Computed values

| Formula | Symmetry | Method | Result |
|---|---|---|---|
| Bi2 Mg2 Yb1 | P-3m1, No. 164 | r2SCAN+rVV10 | V$_{zz}$ at the Mg nucleus -0.06 ×10²¹ V/m²; η$_Q$(Mg) 0.00; magnitude of the Mg quadrupole coupling constant 0.273 MHz; highest ν$_{NQR}$(Mg) 0.082 MHz; V$_{zz}$ at the Bi nucleus 5.00 ×10²¹ V/m²; η$_Q$(Bi) 0.00 |
| Au1 Ga1 Pd4 | Cmmm, No. 65 | r2SCAN meta-GGA | Ga 4p orbital occupancy per atom 2.0; Ga 4p-band center vs. E$_F$ (occupied states) -4.14 eV |